DFT results

[PW91] CeMg2Si2-type BaPd2As2: enthalpy of formation = -0.79 eV/atom
[PBE+D3(BJ)] ordered Mg0.25Cd0.5Hg0.25Se (No. 8) (remark: doubtful: it includes the strain energy of another functional's geometry): enthalpy of formation = -0.62 eV/atom
[PBE+U] Mg3Mn3CoO8 (C2/m): enthalpy of formation = -2.28 eV/atom
[vdW-DF2] AuAg3Sn4 (P2/m): enthalpy of formation = 0.07 eV/atom
[PBEsol] Ce3Ga (No. 221): enthalpy of formation = -0.22 eV/atom
[PET-OMat-S (machine-learned potential)] Al2B2N3Sb (No. 156): enthalpy of formation = -0.39 eV/atom
[PBE+U] Ba3Fe2TeO9 (No. 186): enthalpy of formation = -2.40 eV/atom
[PBE+U] Gd3Ni8Sb4 (Fm-3m): enthalpy of formation = -0.47 eV/atom
[PBE+U] BaFeV3O10 (P-1): enthalpy of formation = -2.38 eV/atom
[PBEsol] Re2CuAl (No. 47): enthalpy of formation = 0.26 eV/atom
[PBEsol] Hf2Zr2C3N (No. 166): enthalpy of formation = -1.27 eV/atom
[rev-vdW-DF2] MgGeHf2O6 (R3): enthalpy of formation = -2.98 eV/atom
[LDA] Sn2Cd2Se3Te (P4/mmm): enthalpy of formation = -0.36 eV/atom
[PBEsol] ordered Mg0.25Cd0.5Zn0.25S (No. 156): enthalpy of formation = -0.85 eV/atom
[PET-OMAD-S (machine-learned potential)] Ga4Sn3Si (I-42m): enthalpy of formation = 0.08 eV/atom
[MACE-MPA-0 (machine-learned potential)] TiSi (P63/mmc): enthalpy of formation = -0.06 eV/atom; vs observed: TiSi (Pnma): formation enthalpy -164.6 kJ/mol (298 K)